First-principles data

According to ωB97X, Ba2Sr2SnS5 in Cm (remark: doubtful: it includes the strain energy of another functional's geometry) has a ΔH_mix relative to Sr4SnS5 (I4/m) and Ba4SnS5 (I4/m) of 5.043 meV per atom.
According to r²SCAN, Ba3SrSnS5 in Cm (remark: doubtful: the cell and its end members may not have kept one structure) has a ΔH_mix relative to Sr4SnS5 (I4/m) and Ba4SnS5 (I4/m) of 3.783 meV per atom.